| formula | symmetry | method | mean atoms-in-molecules (AIM) charge on Ni [e] | mean atoms-in-molecules (AIM) charge on Nb [e] | mean atoms-in-molecules (AIM) charge on Te [e] | mean atoms-in-molecules (AIM) charge on Se [e] |
|---|---|---|---|---|---|---|
| NbNiTeSe | No. 53 | r2SCAN+rVV10 | -0.13 | 1.24 | -0.41 | -0.71 |